We ran r2SCAN+rVV10 on LiHf3Se6 [P-3m1] and found that its volume is 23 Å³/atom.
When MoTeS [No. 164] is calculated with r2SCAN+rVV10, the volume is 22 Å³/atom.
When CuGeAsS [No. 156] is calculated with r2SCAN+rVV10, the volume is 20 Å³/atom.
We ran r²SCAN on TbCuO2 [No. 166] and found that its volume is 16 Å³/atom.